With r²SCAN, we obtain for ordered Cd0.5Zn0.5O (P-4m2, #115) a unit cell dimension a of 3.392 Å and a length of lattice vector c of 9.733 Å. With r²SCAN, we obtain for Y substituting for Sc (13-fold site) in Sc4HfRu (P4/mmm) (1 in 16) a unit cell dimension a of 3.246 Å, a length of lattice vector c of 12.66 Å, a ⟨d_NN⟩ (dopant site, 13-fold coordination) of 3.193 Å and a ΔV/V (per-atom volumes) of 1.483 %. Calculations on Hf2CSi (P63/mmc, #194) with OFR2 (remark: doubtful: it includes the strain energy of another functional's geometry) yield a formation energy from the elements of -0.9 eV atom⁻¹. Calculations on MgCu2SiS2Te2 (Fmm2, #42) with HSE06 yield a theoretical density of 4.504 g/cm3, a nearest-neighbor distance averaged over all atoms of 2.340 Å, a unit cell dimension a of 8.110 Å, a length of lattice vector b of 8.235 Å, a length of lattice vector c of 11.01 Å and a mean nearest-neighbour (NN) distance of tellurium for a coordination number of 4 of 2.607 Å.